[PBEsol] monoclinic CsRb₃Cd₂Pb₂ [#6]: heat of formation = -0.2 eV/atom